Simulation summary

FeCoPd6 [P4/mmm], -2.25% biaxial strain in the (001) plane, other dimensions held | rVV10 | total magnetic moment per atom: 0.89 Bohr magnetons per atom